DFT results

* non-crystalline SiO2 carrying 4.1 OH per nm² of surface, N atom (in C7H11NZr; bonded to 2 C and Zr; accepting an H bond from O) of the adsorbed product of the step O-H* + O-Zr(C5H5)(NMe2)2* → (O)2Zr(C5H5)(NMe2)* + HNMe2 (earlier: ZrCp(NMe2)3 binds at O-H and loses NMe2 as HNMe2), θ = 0.69 nm⁻²: PBEsol ΔSCF on r2SCAN+rVV10 geometries (remark: not checked against measurements; one small patch, and a learned potential made the glass; the surface is metastable, as it has a lower form; the product may have lower forms) shift in N 1s binding energy from that of N bonded to 2 C and Zr in tris(dimethylamido)cyclopentadienylzirconium vapour 0.89 eV